We ran RPBE + transition-state theory with a kT/h prefactor on a threefold-coordinated Ga with a dangling bond, bonded to two As and one O, near the interface of Al2O3 on the cation-terminated In0.5Ga0.5As(001) surface (0.5 Å into the In0.5Ga0.5As from interface 1, the upper cation-terminated (001) face of In0.5Ga0.5As against Al2O3, total charge 0, reaction: Ga-H + H2O → Ga-OH + H2) (remark: one path at one site in one model; the products have a lower arrangement; not checked against measurements) and found that its zero-point-corrected log10 of the reverse reaction rate in s⁻¹ at 125 °C is -1.6 and its zero-point-corrected log10 of the reverse reaction rate in s⁻¹ at 400 °C is 4.5.
We ran HSE06 + transition-state theory with a kT/h prefactor on an O vacancy near the interface of SiO2 on the polar faces of 4H-SiC (5.2 Å into the amorphous SiO2 from interface 1, the Si face, (0001), of 4H-SiC against SiO2, total charge 0, reaction: Si-Si + NH3 → Si-NH2 + H-Si) (remark: one path at one site in one model; an end point may not be fully relaxed; not checked against measurements) and found that its zero-point-corrected log10 of the reverse reaction rate in s⁻¹ at 125 °C is -16.8 and its zero-point-corrected log10 of the reverse reaction rate in s⁻¹ at 400 °C is -4.4.